With r2SCAN+rVV10, we obtain for ordered Si0.125Ge0.875 (space group Cm, monoclinic) ((010)-plane biaxial strain: +2%) a strain energy of 9.995 meV atom⁻¹ and a mean in-plane stress σ_∥ (positive = tensile) of 3.495 GPa.
With DFT-PBEsol, we obtain for wurtzite AlN ((0001)-plane biaxial strain: -1%) a strain energy of 3.117 meV atom⁻¹ and a mean in-plane stress σ_∥ (positive = tensile) of -4.727 GPa.
With PET-OMat-S (machine-learned potential), we obtain for CNb (space group F-43m, cubic) (ε_[111] = +1.5%, uniaxial) a strain energy of 1.900 meV atom⁻¹ and a uniaxial stress σ (positive in tension) of 2.739 GPa.
With DFT-PBEsol, we obtain for Li8HfO6 (space group R-3) (+2.4% biaxial strain in the (11-20) plane) a strain energy of 5.936 meV atom⁻¹ and a mean in-plane stress σ_∥ (positive = tensile) of 4.524 GPa.
Calculations on palmierite-type Ba3Nb2O8 (space group R-3m) (+5.4% shear strain between [0001] and [1-100]) with DFT-PBEsol yield a strain energy of 3.437 meV atom⁻¹ and a shear stress τ of 1.225 GPa.
Calculations on O2Ti-II ((010)-plane biaxial strain: -0.5%) with GFN1-xTB (tight binding) yield a strain energy of 0.402 meV atom⁻¹ and a mean in-plane stress σ_∥ (positive = tensile) of -1.427 GPa.
Calculations on half-Heusler NbCoSb (space group F-43m) (+0.8% biaxial strain in the (001) plane) with PET-OMAD-S (machine-learned potential) yield a strain energy of 1.785 meV atom⁻¹ and a mean in-plane stress σ_∥ (positive = tensile) of 2.026 GPa.
Calculations on Cu3Ni3Sn2 (space group Amm2, orthorhombic) ((001)-plane biaxial strain: -4.5%) with PET-OMat-S (machine-learned potential) yield a strain energy of 32.60 meV atom⁻¹ and a mean in-plane stress σ_∥ (positive = tensile) of -8.472 GPa.
Calculations on TaWN2 (space group P-6m2) (-1.5% biaxial strain in the (10-10) plane) with PET-MAD-S 1.6 (machine-learned potential) yield a strain energy of 8.888 meV atom⁻¹ and a mean in-plane stress σ_∥ (positive = tensile) of -9.222 GPa.
With SevenNet-0 (machine-learned potential), we obtain for CoO4S (space group Cmcm, orthorhombic) ((100)-plane biaxial strain: +1.2%) a strain energy of 0.789 meV atom⁻¹ and a mean in-plane stress σ_∥ (positive = tensile) of 0.921 GPa.
Calculations on GeSi11 (space group Cm, monoclinic) ((001)-plane biaxial strain: +3.6%) with Tersoff (force field) yield a strain energy of 26.04 meV atom⁻¹ and a mean in-plane stress σ_∥ (positive = tensile) of 5.529 GPa.
Calculations on hexagonal TeZn (space group P6_3mc, hexagonal) ((0001) in-plane biaxial strain of +3%, no out-of-plane cell relaxation) with DFT-r2SCAN yield a strain energy of 17.69 meV atom⁻¹ and a mean in-plane stress σ_∥ (positive = tensile) of 3.141 GPa.
With SevenNet-l3i5 (machine-learned potential), we obtain for SeTe2Zn3 (space group Cmc2_1, orthorhombic) ((001)-plane biaxial strain: +1.5%) a strain energy of 3.591 meV atom⁻¹ and a mean in-plane stress σ_∥ (positive = tensile) of 1.362 GPa.
Calculations on Al3NP2 (space group P3m1) (-3% biaxial strain in the (0001) plane) with DFT (LDA) yield a strain energy of 20.27 meV atom⁻¹ and a mean in-plane stress σ_∥ (positive = tensile) of -6.779 GPa.
Calculations on GeSi3O8 (space group P-4) (+0.5% biaxial strain in the (001) plane) with DFT-PBEsol yield a strain energy of 0.097 meV atom⁻¹ and a mean in-plane stress σ_∥ (positive = tensile) of 0.205 GPa.
Calculations on Ba4ZrTiSn2O12 (space group I4/mmm) (+1% biaxial strain in the (100) plane) with DFT-PBEsol yield a strain energy of 2.608 meV atom⁻¹ and a mean in-plane stress σ_∥ (positive = tensile) of 3.166 GPa.
Calculations on cristobalite-like GeSe2 (space group I-42d, tetragonal) (ε_[100] = -0.8%, uniaxial) with DFT-r2SCAN (remark: doubtful: it includes the strain energy of another functional's geometry) yield a strain energy of 0.953 meV atom⁻¹.
Calculations on ordered PbTe0.5S0.5 (space group R-3m, rhombohedral) (ε_[11-20] = +2%, uniaxial) with DFT-HSE06 (remark: doubtful: it includes the strain energy of another functional's geometry) yield a strain energy of -0.097 meV atom⁻¹.
Calculations on Cs4MnAs2Cl12 (space group R-3m) (-0.75% uniaxial strain along [1-100]) with PET-OMat-S+D3(BJ) (machine-learned potential) yield a strain energy of 0.133 meV atom⁻¹ and a uniaxial stress σ (positive in tension) of -0.199 GPa.
Calculations on BGaNP (space group P-6m2, hexagonal) ((0001)-plane biaxial strain: -1.2%) with CHGNet 0.3.0+D3(BJ) (machine-learned potential) yield a strain energy of 5.644 meV atom⁻¹ and a mean in-plane stress σ_∥ (positive = tensile) of -5.278 GPa.
With PBE+D3(BJ), we obtain for a nanosheet of I2Pb (ε_biax = +2% in plane) a strain energy of 3.027 meV atom⁻¹ and an average in-plane stress (tensile positive) of 0.392 N/m.
Calculations on ordered BaZr0.5Ti0.5O3 (space group P4/mmm, tetragonal) (shear strain of +0.75% between the [001] and [100] directions) with DFT-PBEsol yield a strain energy of 0.249 meV atom⁻¹ and a shear stress τ of 0.769 GPa.
Calculations on BaCa2F6 (space group P-3m1, trigonal) ((0001)-plane biaxial strain: +1.6%) with PET-OMAD-S+D3(BJ) (machine-learned potential) yield a strain energy of 2.607 meV atom⁻¹ and a mean in-plane stress σ_∥ (positive = tensile) of 1.732 GPa.
Calculations on Cd2PI (space group R3m) (-1% biaxial strain in the (0001) plane) with PBE+D3 yield a strain energy of 2.062 meV atom⁻¹ and a mean in-plane stress σ_∥ (positive = tensile) of -0.991 GPa.
Calculations on ordered PbS0.75Se0.25 (space group R-3m, rhombohedral) ((0001) in-plane biaxial strain of -4.5%, no out-of-plane cell relaxation) with DFT-HSE06 (remark: doubtful: it includes the strain energy of another functional's geometry) yield a strain energy of 80.32 meV atom⁻¹.
Calculations on wurtzite BeO (space group P63mc) (+2.4% biaxial strain in the (0001) plane) with Tersoff (force field) yield a strain energy of 13.88 meV atom⁻¹ and a mean in-plane stress σ_∥ (positive = tensile) of 11.98 GPa.
With rigid-ion Morse (force field), we obtain for GeO6Si2 (space group C2, monoclinic) ((001)-plane biaxial strain: -1.5%) a strain energy of 1.483 meV atom⁻¹ and a mean in-plane stress σ_∥ (positive = tensile) of -1.177 GPa.
With PET-OMat-S (machine-learned potential), we obtain for AuCu2Sn (space group Amm2, orthorhombic) ((001)-plane biaxial strain: +0.5%) a strain energy of 0.181 meV atom⁻¹ and a mean in-plane stress σ_∥ (positive = tensile) of 0.338 GPa.
With DFT-PBEsol, we obtain for LaScIn6 (space group P4/mmm) (+3.6% biaxial strain in the (001) plane) (remark: doubtful) a strain energy of 20.62 meV atom⁻¹.
With revPBE, we obtain for ordered ZnSe0.5Te0.5 (space group P3m1, trigonal) ((11-20) in-plane biaxial strain of +1.5%, no out-of-plane cell relaxation) (remark: doubtful: it includes the strain energy of another functional's geometry) a strain energy of -2.905 meV atom⁻¹.
Calculations on O4SiTi (space group I-4, tetragonal) ((110) in-plane biaxial strain of +1%, no out-of-plane cell relaxation) with rigid-ion Morse (force field) yield a strain energy of 2.819 meV atom⁻¹ and a mean in-plane stress σ_∥ (positive = tensile) of 2.208 GPa.
Calculations on Ruddlesden-Popper Mo2O7Sr3 ((001)-plane biaxial strain: +1%) with DFT-PBE (remark: doubtful) yield a strain energy of 1.915 meV atom⁻¹.